Computed values

CsK2I3 [I4/mmm] / PET-OMat-S (machine-learned potential) / bulk modulus: 9 GPa
TiAu4 [C2/m], Pb incorporated on the Ti sublattice (Pb_Ti), 1/6 substitution / r2SCAN+rVV10 / mean density of states in a window of roughly ±0.4 eV centred on E_F: 0.482 states/eV per atom
CoNi5Cu4 (110) surface [P4/mmm], 7.0 Å slab / DFT-HSE06 (remark: doubtful: it includes the strain energy of another functional's geometry) / surface energy γ: 0.96 J m⁻²
Cd4HgSeTe4 [Imm2] / Stillinger-Weber (force field) (remark: without LO-TO splitting) / highest Γ-point phonon frequency: 224 1/cm
ordered Hf0.75Zr0.25IrSb [P-42m] / HSE12s+SOC / mixing energy relative to HfIrSb and ZrIrSb in the P-42m structure: 13.28 meV per atom
Hf5MnSb2 (101) surface [I4/mcm], 4.9 Å slab / PBEsol+DMFT / largest long-lived d-shell local moment in the paramagnetic state: 0.259 Bohr magnetons / largest equal-time local magnetic moment of any d shell: 1.907 Bohr magnetons / QP mass enhancement: 1.058
Al2PSb [I-42d], (110) surface, 6.2 Å film / DFT-PBEsol / calculated band gap: 0.00 eV
BeZnTe2 [Cm] / DFT-r2SCAN / calculated E_g^dir: 2.590 eV
ZnS [Cm], Ru incorporated on the Zn sublattice (Ru_Zn) (site 3 of 5), 1/15 substitution / DFT (LDA) (remark: doubtful: a missing or small moment may come from starting with too little spin, or none) / net spin magnetisation per cell: 2 Bohr magnetons / maximum atom-resolved spin moment: 1.130 Bohr magnetons
KCaBr3 [R-3], (10-11) surface, 12.5 Å film / WC / IP: 5.96 eV
Ta5Ga3, (100) film, about 10 Å thick / DFT-HSE06 / electron work function: 4.43 eV
In2GaTe2Se [I4mm], (100) surface, 4.2 Å film / r2SCAN+D4 / surface energy γ: 0.27 J m⁻²
LaIr2B2C (100) surface [I4/mmm], 7.7 Å slab / DFT-PBEsol / electron work function: 4.26 eV
Mn3C2 (0001) surface [R-3c], 6.6 Å slab / DFT-PBEsol / surface energy γ: 2.95 J m⁻²
LaNiCuSi2 [I-4m2] / DFT-PBEsol / V/N: 16.2 Å^3/atom
InAlAs2 [Amm2], neutral Al-on-As antisite (next to 1 Al, 1 As and 2 In), 48-atom cell / DFT-r2SCAN / mean density of states in a window of roughly ±0.4 eV centred on E_F: 0.269 states/eV per atom
La3V2N6 (101) surface [I4/mmm], 11.4 Å slab / DFT-PBEsol / mean density of states in a window of roughly ±0.2 eV centred on E_F: 0.291 states/eV per atom
cubic perovskite SrFeO3 [Pm-3m], neutral Fe vacancy, 35-atom cell / PBEsol+DMFT / largest long-lived d-shell local moment in the paramagnetic state: 3.156 Bohr magnetons / largest equal-time local magnetic moment of any d shell: 3.391 Bohr magnetons
Li4ZnN2 (11-20) surface [R-3m], 3.6 Å slab / DFT-HSE06 / calculated band gap: 1.71 eV
Ag2GeSTe2 (100) surface [Cmc21], 6.5 Å slab / DFT-r2SCAN / IP: 5.33 eV
infinite-layer CaCuO2, Ge incorporated on the Cu sublattice (Ge_Cu), 1/8 substitution / optB88-vdW (remark: doubtful: it includes the strain energy of another functional's geometry) / substitution energy: -0.84 eV
WMo [Fd-3m], (111) surface, 14.5 Å film / r2SCAN+SOC / mean density of states in a window of roughly ±0.2 eV centred on E_F: 0.465 states/eV per atom
Hf4CN [I41md] / DFT-r2SCAN / length of lattice vector a: 7.587 Å / lattice constant c: 6.595 Å / crystal density: 12.95 g/cc / average nearest-neighbor distance: 2.243 Å / closest atom–atom distance: 2.228 Å
Ag2Cu3Al8 (110) surface [Cmmm], 20.5 Å slab / DFT-r2SCAN / mean density of states in a window of roughly ±0.2 eV centred on E_F: 0.259 states/eV per atom
ordered Cs0.5Rb0.5YSe2 (11-20) surface [P-6m2], 4.2 Å slab / N12-SX / calculated E_g^dir: 3.579 eV
Sr3IrN3 [P63/m], O incorporated on the N sublattice (O_N), 1/12 substitution / DFT (LDA) / mean density of states in a window of roughly ±0.4 eV centred on E_F: 0.603 states/eV per atom
Na2TiGeO5 [P4/nmm], neutral H interstitial, 36-atom cell / DFT-HSE06 / calculated maximum gap around the Fermi energy: 3.529 eV / calculated energy gap between occupied and unoccupied states: 1.810 eV / net spin magnetisation per cell: 1 Bohr magnetons / maximum atom-resolved spin moment: 0.685 Bohr magnetons
ordered LiTe0.5S1.5 (010) surface [P21/c], 17.0 Å slab / DFT (LDA) / IP: 6.16 eV
Hf4AlP [P4/mcc], Ti incorporated on the Hf sublattice (Ti_Hf), 1/16 substitution / DFT-r2SCAN / mean density of states in a window of roughly ±0.4 eV centred on E_F: 0.565 states/eV per atom
CsAgCl3 [I4/mmm], neutral Cl-site vacancy (V_Cl) (5-fold site), 40-atom simulation cell / DFT-PBEsol / mean density of states in a window of roughly ±0.4 eV centred on E_F: 0.226 states/eV per atom
TaSn3S4Se4 [P2/m], Te incorporated on the S sublattice (Te_S) (next to 2 Sn and 1 Ta), 1/8 substitution / r2SCAN+D3(BJ) / length of lattice vector a: 6.585 Å / unit-cell parameter b: 3.707 Å / lattice constant c: 12.27 Å / avg. dopant–NN distance (3 neighbors): 2.857 Å / ΔV/V (per-atom volumes): 3.027 %
TiSi (010) surface [Cmcm], 18.6 Å slab / vdW-DF2 / mean density of states in a window of roughly ±0.2 eV centred on E_F: 0.742 states/eV per atom